Computed values

Ba3NiNb2O9 [P-3m1], (01-12) surface / r²SCAN / ionisation energy 5.15 eV